First-principles data

isolated Pt adatom on Ta(110) by transition-state theory on PBEsol with r2SCAN+rVV10's prefactor (remark: the same calculation in r2SCAN+rVV10 missed its lab check on barriers) -> rate per path of hopping in the easiest direction (25 °C) 4.9 s⁻¹, rate per path of hopping in the easiest direction (100 °C) 930 s⁻¹, rate per path of hopping in the easiest direction (250 °C) 370000 s⁻¹, rate per path of hopping in the easiest direction (400 °C) 1e+07 s⁻¹
isolated Au adatom on Al(111) by transition-state theory on PBEsol with r2SCAN+rVV10's prefactor (remark: the same calculation in r2SCAN+rVV10 missed its lab check on barriers; only a scale, as the barrier is under 3 kT) -> rate per path of hopping in the easiest direction (250 °C) 1.5e+11 s⁻¹, rate per path of hopping in the easiest direction (400 °C) 2.5e+11 s⁻¹